Simulation summary

formula, symmetry, system, functional, remark, result
step in which adsorbed CHCHCHCHCH and adsorbed O react to give adsorbed CHCHCHCHC and adsorbed OH on Ru(0001), -, -, optB88-vdW//rev-vdW-DF2, the same calculation in rev-vdW-DF2 missed its lab check, energy barrier measured from the isolated adsorbed reactants 1.41 eV
otherwise H-covered Ge(001)-2×1, -, "band of the bend of GeH bonded to two Ge (the higher in wavenumber of 2 such; one mode per cell) at the reacting site after the step GeH3* → GeH* + H2(g) (at the two atoms of one dimer (Ge-GeH3 and Ge-H)), 2.6 nm² cell", rev-vdW-DF2, not checked against measurements; the product may have lower forms, "infrared intensity I⊥ (per cell, field perpendicular to the surface plane) 1.0 km/mol"
α-quartz SiO2, P3221, "As on Si's site, charge -1, atom: As with 4 O at 1.83 to 1.94 Å, part of the defect", HSE06 ΔSCF on r²SCAN geometries, such values missed their lab check, As 3d XPS chemical shift vs. As on the Si site (q = +1) -4.82 eV
wurtzite GaN, -, "Ge(Ga)-F(N) associate, charge +1, atom: F with 3 Ga at 2.01 to 2.05 Å and 2 N at 2.60 Å, part of the defect", HSE06 ΔSCF on r²SCAN geometries, "such values missed their lab check, which had only other elements", F 1s XPS chemical shift vs. F on the N site (q = +2) -1.18 eV
amorphous phase of In-Ga-Zn-O with 4:1:1 cation stoichiometry, -, "In atom (bonded to 6 O; 2.60 Å from the defect) at interstitial H (charge +1; as a hydroxyl; nearest metals In at 2.6 Å, Zn at 2.6 Å, In at 2.7 Å, In at 2.8 Å and Ga at 3.2 Å)", r2SCAN, "not checked against measurements; a learned potential made the glass; without the cell's charged background, about 0.2 eV higher per unit of positive charge; with the core hole its sign may differ", In 1s XPS binding energy shift (initial-state approximation) referenced to the mean of all In sites in the defect-free film 0.19 eV; defect-induced initial-state shift in the In 1s binding energy of the same atom 0.31 eV
gas-phase reaction Sr(dmamp)2 → Sr(dmamp) + dmamp, -, dmamp: 1-dimethylamino-2-methyl-2-propoxo, a collision-limit estimate on PBE0-D3(BJ), not checked against measurements, log₁₀ of the upper-bound high-pressure-limit rate coefficient in s⁻¹ at 200 °C -23.0; log₁₀ of the upper-bound high-pressure-limit rate coefficient in s⁻¹ at 300 °C -15.3; log₁₀ of the upper-bound high-pressure-limit rate coefficient in s⁻¹ at 400 °C -9.8
tetragonal (P42/nmc) HfO2 with Y on 6.25% of the cation sites and F on 3.12% of the anion sites, -, "stress-free, one quasi-random Hf30Y2O62F2 cell", LDA, "the same calculation in r2SCAN+rVV10 missed its lab check; the tetragonal cell is distorted, and is tetragonal only on average", energy above the polar orthorhombic phase (Pca2_1) 57.4 meV per formula unit
cubic Li2MgPb, Fm-3m, crystal structure from r2SCAN, LAK + Boltzmann transport with a constant mean free path, the same calculation in r2SCAN missed its lab check; the mean Hall coefficient's sign depends on the scattering that is assumed, ordinary low-field Hall coefficient RH at 295 K (negative for electrons) 0.603 ×10⁻¹⁰ m³/C
orthorhombic Y2Ni2Sn, Immm, "relaxed using the r2SCAN functional, a the shortest axis and c the longest", r²SCAN + SOC, -, "ρ₀λ product along a (constant mean free path approximation) 13.9 ×10⁻¹⁶ Ω m²; ρλ along the b axis at constant λ 21.7 ×10⁻¹⁶ Ω m²; ρ₀λ product along c (constant mean free path approximation) 14.5 ×10⁻¹⁶ Ω m²; ρ×λ figure of merit (constant mean free path, from the isotropic average of the conductivity tensor) 16.1 ×10⁻¹⁶ Ω m²"
reaction Sc(CH3NC(CH3)NCH2)Cp2* → ScCp2* + CH3NC(CH3)NCH2* on Al/Sc-terminated Al3Sc(111), -, -, optB88-vdW//rev-vdW-DF2, "the same calculation in rev-vdW-DF2 missed its lab check; the barrier may be far too high, as the path may not begin at the reactant's lowest pose", activation barrier relative to the adsorbed reactant 0.50 eV
"O–Fe pair (neutral atoms, isolated)", -, "collision: head-on, energy: CM frame, electronic state: lowest found", scalar-relativistic MP2, "not checked against measurements; far from CCSD(T), as second order isn't enough", classical turning point at 1 eV 1.219 Å; classical turning point at 3 eV 1.173 Å; classical turning point at 10 eV 1.072 Å
"ZrO2 in the tetragonal P42/nmc structure with Al replacing 6.25% of the cations, charge-balanced by vacancies on 1.56% of the O sites", -, "in-plane lattice fixed to the polar phase's (001) plane at 0% biaxial strain, most stable orientation of this phase, one Zr30Al2O63 special quasirandom structure", r²SCAN+rVV10, not checked against measurements, tr(ε∞)/3 4.93
gas-phase reaction Hf(MeCp)2Me(OMe) → Hf(MeCp)2HMe + HCHO, -, -, transition-state theory on ωB97M(2)//PBE0-D3(BJ), not checked against measurements, "log10 of the first-order rate coefficient at the high-pressure limit, in s⁻¹, at 200 °C -14.1; log10 of the first-order rate coefficient at the high-pressure limit, in s⁻¹, at 300 °C -9.4; log10 of the first-order rate coefficient at the high-pressure limit, in s⁻¹, at 400 °C -6.1"
aqueous acid attack by H3O⁺ on cluster-modeled GeO2 (Ge(OH)2F-OGe(OH)3) with hydrolytic Ge-O bond rupture, -, "3 additional explicit water molecules, 1 M etchant, associative mechanism", ωB97M-V/SMD//B3LYP-D4, "this method missed its lab check; in ωB97M-V/SMD it lies below a neighboring minimum, so is no barrier from that side; probably too high, as the hydronium must stay beside the bond", Gibbs energy ΔG of transition state 3 (hydrogen transfer step) with respect to infinitely separated reactants at 25 °C 37.3 kJ/mol
reaction GeS(g) + e⁻ → Ge⁺(g) + S⁻(g) + e⁻, -, -, B2GP-PLYP-D3(BJ)//ωB97X-D3(BJ), not checked against measurements, thermochemical threshold at 0 K 11.32 eV
"H_i defect in amorphous Ga-Zn oxide, cation ratio Ga:Zn = 1:5", -, independent structural model 2 with 150 atoms, HISS + transition-state theory with r²SCAN prefactors, "a learned potential made the glass; the activation energy is too high, to judge by measurements", "diffusion activation energy of the defect (charge state +1, 100–400 °C) 1.36 eV; log10 of the Arrhenius prefactor of the diffusivity in cm²/s for charge +1 between 100 and 400 °C -1.3"
face-centered cubic Ag, -, Si(Ag), PBEsol, this method missed its lab check, ΔEf at a hydrostatic volume change ΔV/V0 = -1.5% -22 meV; ΔEf at a hydrostatic volume change ΔV/V0 = +1.5% 21 meV; formation energy shift under -2% in-plane biaxial strain on (111) -40 meV; formation energy shift under +2% in-plane biaxial strain on (111) 36 meV; change in defect formation energy at -1% strain under uniaxial stress along [100] -4 meV; change in defect formation energy at +1% strain under uniaxial stress along [100] 0 meV
"B–Ba pair (neutral atoms, isolated)", -, "collision: head-on, energy: CM frame, electronic state: lowest found", scalar-relativistic ωB97M-V, not checked against measurements, classical turning point at 1 eV 1.878 Å; classical turning point at 3 eV 1.706 Å; classical turning point at 10 eV 1.438 Å; classical turning point at 30 eV 1.179 Å; classical turning point at 100 eV 0.888 Å; classical turning point at 300 eV 0.635 Å
amorphous HfO2 with 6.7 OH per nm², -, "reaction [C6H13S]* + Hf(NMe2)4 → NMe2* + [C6H13S]Hf(NMe2)3 (Hf(NMe2)4 = tetrakis(dimethylamido)hafnium) at a full inhibitor layer of hexanethiol (bound by HexSH + OH* → C6H13S* + H2O; 4.2 per nm²), less one molecule per cell,, 1.19 nm² cell", optB88-vdW//r²SCAN+rVV10, "not checked against measurements; from a constrained structure, not a true saddle; one patch of a glass that a learned potential made; the constraint may raise the top", energy of the transition state with respect to the separated reactants 0.20 eV; activation energy Ea referenced to the adsorbed state 1.30 eV
Cr adatom on a free-standing 1T-SnS2 monolayer containing a single top-layer S vacancy, -, "adatom arriving from the upper side, at its relaxed position, 47-atom periodic layer", HSE06+rVV10 on r²SCAN+rVV10 geometries, -, "highest occupied molecular orbital (HOMO) energy with respect to the vacuum on the atom's side of the sheet -5.85 eV; absolute LUMO level on the vacuum scale, atom side -5.12 eV"
clean Mo(110), -, "tricarbonyl(trimethylenemethane)ruthenium adsorbed on a full inhibitor layer of acetic acid (bound by AcOH → C2H3O* + O* + ½ H2; 3.9 per nm²), less one molecule per cell,, 1.54 nm² supercell", r²SCAN+rVV10, not checked against measurements; it binds more strongly between the inhibitors, molecular adsorption energy (negative if bound) -0.64 eV
Ni segregated at the Σ9 (114)[1-10] symmetric tilt grain boundary in bcc W, -, "one W atom replaced by solute per 0.85 nm² of GB, 1.4 Å from the boundary plane", r2SCAN, this method missed its lab check, "dopant or impurity segregation energy, bulk W substitutional site as zero (negative if trapped) -0.99 eV"
Si–N bond cleavage in Si(OH)3-N(CH3)2 (a cluster model of SiCN) by H3PO4 in aqueous solution, -, "3 additional explicit water molecules, 1 M etchant, associative mechanism", LC-ωPBE-D3(BJ)/SMD//B3LYP-D4, this method missed its lab check, "relative Gibbs energy of the pre-reactive complex (25 °C, separated reactants as zero) -33.2 kJ/mol; G(TS1) − G(separated reactants) for Si–O formation at 25 °C -10.6 kJ/mol; Gibbs free energy of the intermediate (adduct) relative to the separated reactants at 25 °C -40.6 kJ/mol; ΔG‡(TS2) with respect to the separated reactants for Si–N bond scission at 25 °C -7.8 kJ/mol; ΔGPC relative to isolated reactants (T = 25 °C) -102.3 kJ/mol"
CHCHCHCHCHO(a) → CHCHCHCHCO(a) + H(a) on the Rh(111) facet, -, -, harmonic transition-state theory on optB88-vdW//rev-vdW-DF2, the same calculation in rev-vdW-DF2 missed its lab check on barriers, "lg(k_fwd/s⁻¹) at 200 °C 9.8; lg(k_fwd/s⁻¹) at 300 °C 10.4; lg(k_fwd/s⁻¹) at 400 °C 10.8; lg(k_rev/s⁻¹) at 300 °C, site-normalised, unit coverages 6.2"